Formula	Space group	System	Theory	Remark	Result
hexagonal samarium(III) hydride	P-3c1, no. 165	holes	HSE06	-	Seebeck coefficient at 600 K (doping 1e+18 per cm³) 383 μV/K; Seebeck coefficient at 600 K (doping 1e+19 per cm³) 247 μV/K; Seebeck coefficient at 600 K (doping 1e+20 per cm³) 89 μV/K
KNaMoO2F4	P4/nmm, no. 129	holes	HSE06+SOC	The holes are so heavy that they may hop rather than move in bands, which the calculation assumes	Seebeck coefficient at 600 K (doping 1e+18 per cm³) 821 μV/K; Seebeck coefficient at 600 K (doping 1e+19 per cm³) 622 μV/K; Seebeck coefficient at 600 K (doping 1e+20 per cm³) 424 μV/K; Seebeck coefficient at 600 K (doping 1e+21 per cm³) 225 μV/K
GaGeS	R-3m, no. 166	conduction-band electrons	r²SCAN+SOC	The undoped crystal's own electrons and holes change the coefficient by 10 μV/K or more up to 10¹⁸ per cm³ at 600 K and up to 10¹⁹ at 900 K, and the second set's often at heavier doping and lower temperature too. Those values hang on the gap, and on giving electrons and holes the same relaxation time. r2SCAN usually makes a gap too narrow. HSE06 gives these bands a gap of 0.67 eV	Seebeck coefficient at 600 K (doping 1e+18 per cm³) -242 μV/K; Seebeck coefficient at 600 K (doping 1e+19 per cm³) -179 μV/K; Seebeck coefficient at 600 K (doping 1e+20 per cm³) -80 μV/K
C6H12Cl2GeSe2	Cmc21, no. 36	conduction-band electrons	r²SCAN+SOC	-	Seebeck coefficient at 600 K (doping 1e+18 per cm³) -698 μV/K; Seebeck coefficient at 600 K (doping 1e+19 per cm³) -500 μV/K; Seebeck coefficient at 600 K (doping 1e+20 per cm³) -303 μV/K; Seebeck coefficient at 600 K (doping 1e+21 per cm³) -117 μV/K
In2Te3 (diindium tritelluride)	Cc, no. 9	holes	HSE06+SOC	-	Seebeck coefficient at 600 K (doping 1e+18 per cm³) 512 μV/K; Seebeck coefficient at 600 K (doping 1e+19 per cm³) 318 μV/K; Seebeck coefficient at 600 K (doping 1e+20 per cm³) 156 μV/K; Seebeck coefficient at 600 K (doping 1e+21 per cm³) 62 μV/K
La2AgGaS5	Cmc21, no. 36	holes	HSE06+SOC	-	Seebeck coefficient at 600 K (doping 1e+18 per cm³) 766 μV/K; Seebeck coefficient at 600 K (doping 1e+19 per cm³) 568 μV/K; Seebeck coefficient at 600 K (doping 1e+20 per cm³) 370 μV/K; Seebeck coefficient at 600 K (doping 1e+21 per cm³) 180 μV/K
ZnGaAlSe4	I-4, no. 82	holes	r²SCAN+SOC	-	Seebeck coefficient at 600 K (doping 1e+18 per cm³) 666 μV/K; Seebeck coefficient at 600 K (doping 1e+19 per cm³) 469 μV/K; Seebeck coefficient at 600 K (doping 1e+20 per cm³) 278 μV/K; Seebeck coefficient at 600 K (doping 1e+21 per cm³) 126 μV/K
monoclinic indium digermanate	-	holes	r²SCAN+SOC	-	Seebeck coefficient at 600 K (doping 1e+18 per cm³) 817 μV/K; Seebeck coefficient at 600 K (doping 1e+19 per cm³) 619 μV/K; Seebeck coefficient at 600 K (doping 1e+20 per cm³) 422 μV/K; Seebeck coefficient at 600 K (doping 1e+21 per cm³) 232 μV/K
BaSi (barium monosilicide)	Cmcm, no. 63	conduction-band electrons	r²SCAN+SOC	The undoped crystal's own electrons and holes change the coefficient by 10 μV/K or more up to 10²¹ per cm³ at 300 K, up to 10²¹ at 600 K and up to 10²¹ at 900 K, and the second set's often at heavier doping and lower temperature too. Those values hang on the overlap, and on giving electrons and holes the same relaxation time. r2SCAN can close a real gap. HSE06 gives these bands no gap	Seebeck coefficient at 600 K (doping 1e+18 per cm³) -3 μV/K; Seebeck coefficient at 600 K (doping 1e+19 per cm³) -3 μV/K; Seebeck coefficient at 600 K (doping 1e+20 per cm³) -6 μV/K; Seebeck coefficient at 600 K (doping 1e+21 per cm³) -27 μV/K
PbReO4Cl	Pmn21	holes	r²SCAN+SOC	-	Seebeck coefficient at 600 K (doping 1e+18 per cm³) 746 μV/K; Seebeck coefficient at 600 K (doping 1e+19 per cm³) 548 μV/K; Seebeck coefficient at 600 K (doping 1e+20 per cm³) 350 μV/K; Seebeck coefficient at 600 K (doping 1e+21 per cm³) 159 μV/K
CdSe (cadmium(II) selenide)	P63mc, no. 186	holes	HSE06+SOC	-	Seebeck coefficient at 600 K (doping 1e+18 per cm³) 595 μV/K; Seebeck coefficient at 600 K (doping 1e+19 per cm³) 397 μV/K; Seebeck coefficient at 600 K (doping 1e+20 per cm³) 205 μV/K; Seebeck coefficient at 600 K (doping 1e+21 per cm³) 68 μV/K
zinc-blende InP	F-43m	electrons	r²SCAN+SOC	-	Seebeck coefficient at 600 K (doping 1e+18 per cm³) -272 μV/K; Seebeck coefficient at 600 K (doping 1e+19 per cm³) -111 μV/K
Ba2Ge5Si3O18	P-6	holes	HSE06+SOC	-	Seebeck coefficient at 600 K (doping 1e+18 per cm³) 754 μV/K; Seebeck coefficient at 600 K (doping 1e+19 per cm³) 556 μV/K; Seebeck coefficient at 600 K (doping 1e+20 per cm³) 357 μV/K; Seebeck coefficient at 600 K (doping 1e+21 per cm³) 159 μV/K
Ba2Bi2O2Se3	C2/m, no. 12	conduction-band electrons	r²SCAN+SOC	The undoped crystal's own electrons and holes change the coefficient by 10 μV/K or more up to 10¹⁸ per cm³ at 900 K, and the second set's often at heavier doping and lower temperature too. Those values hang on the gap, and on giving electrons and holes the same relaxation time. r2SCAN usually makes a gap too narrow. HSE06 gives these bands a gap of 1.42 eV	Seebeck coefficient at 600 K (doping 1e+18 per cm³) -635 μV/K; Seebeck coefficient at 600 K (doping 1e+19 per cm³) -437 μV/K; Seebeck coefficient at 600 K (doping 1e+20 per cm³) -239 μV/K; Seebeck coefficient at 600 K (doping 1e+21 per cm³) -49 μV/K
AgTiO(AsO4)	C2/c, no. 15	conduction-band electrons	r²SCAN+SOC	-	Seebeck coefficient at 600 K (doping 1e+18 per cm³) -693 μV/K; Seebeck coefficient at 600 K (doping 1e+19 per cm³) -496 μV/K; Seebeck coefficient at 600 K (doping 1e+20 per cm³) -303 μV/K; Seebeck coefficient at 600 K (doping 1e+21 per cm³) -136 μV/K
Ba2Sr(PO4)2	R-3m, no. 166	holes	HSE06+SOC	-	Seebeck coefficient at 600 K (doping 1e+18 per cm³) 771 μV/K; Seebeck coefficient at 600 K (doping 1e+19 per cm³) 573 μV/K; Seebeck coefficient at 600 K (doping 1e+20 per cm³) 376 μV/K; Seebeck coefficient at 600 K (doping 1e+21 per cm³) 186 μV/K
Pb3Zr2TiO9	Cm, no. 8	conduction-band electrons	r²SCAN+SOC	-	Seebeck coefficient at 600 K (doping 1e+18 per cm³) -638 μV/K; Seebeck coefficient at 600 K (doping 1e+19 per cm³) -443 μV/K; Seebeck coefficient at 600 K (doping 1e+20 per cm³) -271 μV/K; Seebeck coefficient at 600 K (doping 1e+21 per cm³) -129 μV/K
AgAsSe3F6	C2/m, no. 12	conduction-band electrons	HSE06+SOC	-	Seebeck coefficient at 600 K (doping 1e+18 per cm³) -669 μV/K; Seebeck coefficient at 600 K (doping 1e+19 per cm³) -471 μV/K; Seebeck coefficient at 600 K (doping 1e+20 per cm³) -276 μV/K; Seebeck coefficient at 600 K (doping 1e+21 per cm³) -104 μV/K
HgPdP2O7	C2/c	electrons	r²SCAN+SOC	-	Seebeck coefficient at 600 K (doping 1e+18 per cm³) -713 μV/K; Seebeck coefficient at 600 K (doping 1e+19 per cm³) -515 μV/K; Seebeck coefficient at 600 K (doping 1e+20 per cm³) -318 μV/K; Seebeck coefficient at 600 K (doping 1e+21 per cm³) -130 μV/K